Simulation summary

non-crystalline In-Zn oxide of metal composition In:Zn = 1:1, O atom (neighbours Zn at 1.92 Å (which has 4 O), Zn at 1.95 Å (5 O), Zn at 1.98 Å (4 O), In at 2.09 Å (5 O)), non-defective cell, melt-quench realization 3, spectrum broadened by 1 eV, photon energies calibrated using the experimental ZnO peak / r²SCAN with half a core hole (remark: such values missed their lab check; a learned potential made the glass) / X-ray absorption onset E_onset at the O K edge (0.25 Mb criterion) 532.31 eV / O K-edge XAS centroid (528–548 eV) 539.01 eV / energy of the absorption maximum in the single-peaked O K-edge spectrum 537.3 eV
OH-terminated amorphous Al₂O₃ (7.2 OH nm⁻²), reaction C3H9OSi* + H2 → C3H10OSi + H* at a full inhibitor layer of hexamethyldisilazane (bound by SiMe3(NHSiMe3) + H* → SiC3H9* + SiC3H11N; 2.7 per nm²), lateral cell area 1.11 nm², under 10 Pa of gas / transition-state theory on r²SCAN+rVV10 (remark: this method missed its lab check on layers' densities and losses; one patch of a glass that a learned potential made; the slab has a lower form) / log₁₀ of the net reaction rate per surface site (s⁻¹) at 150 °C, side reactions ignored -19.4 / log₁₀ of the net reaction rate per surface site (s⁻¹) at 250 °C, side reactions ignored -14.2 / log₁₀ of the net reaction rate per surface site (s⁻¹) at 350 °C, side reactions ignored -11.0 / log₁₀ of the net reaction rate per surface site (s⁻¹) at 450 °C, side reactions ignored -9.1
amorphous In-Ga-Zn oxide (In:Ga:Zn = 2:1:1), In atom (bonded to 4 O and 1 H; to 5 O without the defect; 1.93 Å from the defect) at interstitial H (charge -1; as H on metal; nearest metals In at 1.9 Å, In at 1.9 Å, In at 2.9 Å, Zn at 3.3 Å and Ga at 3.4 Å) / r²SCAN (remark: not checked against measurements; a learned potential made the glass; usually not the lowest form at this charge; without the cell's charged background, about 0.2 eV higher per unit of positive charge; with the core hole its sign may differ) / ΔE_B(In 1s, initial state) with respect to the pristine-film In average 0.03 eV / In 1s binding energy shift in the initial-state approximation, relative to the same atom without the defect 0.40 eV
intermediate species in the vapor-phase ligand exchange of TiI₄ with AlH₃ producing TiHI₃ and AlH₂I, singlet state, old and new bonds both present / ωB97M-V//ωB97X-D3(BJ) (remark: not checked against measurements) / relative enthalpy at 298 K (vs. separated reactants) -97.7 kJ mol⁻¹
atomic N adsorbed on bare rutile TiO₂(110), coverage 0.87 per nm², reacted: NO (with O from the surface, on Ti) / RPBE-D3//r²SCAN+rVV10 (remark: not checked against measurements; depends on the slab's thickness; other products may be lower) / ΔE_ads, reactive, from the gas phase (exothermic < 0) -1.70 eV
beta-Si3N4 (P63/m), P on Si's site next to interstitial H, net spin 1 μB at charge +1 and 0 μB at charge 0 / HISS (remark: it has rearranged away from the named sites; one charge is never the lowest (negative U); such values missed their lab check) / vertical emission energy for radiative electron capture at charge state +1 3.30 eV / vertical defect-to-conduction-band transition energy, initial charge 0 6.06 eV / vertical transition energy for radiative hole capture, initial charge state 0 0.56 eV / E_opt (vertical), hole photoionization to the valence band from charge +1 3.33 eV
H_i in a-In-Ga-O (In:Ga = 1:5), averaged over sites / HSE06 (relaxed in HSE06) (remark: a learned potential made the glass; probably too shallow; leaves out levels buried in the valence band, so may be too shallow) / occupied Kohn–Sham level of H with respect to the conduction-band bottom at charge -1 -2.69 eV
sphalerite-type GaN with Zn and Nb occupying 16.7% and 8.33% of the cation sublattice, respectively, fully relaxed, single Ga₃₆Zn₈Nb₄N₄₈ SQS / LDA (remark: the same calculation in HSE06 missed its lab check) / calculated E_gap (counting any defect levels) 0.50 eV